In2Al4N3P3 (P3m1), Fe substituting for Al (site 4 of 4), 1 in 12
functional: DFT (r2SCAN)
ΔE_sub: 1.84 eV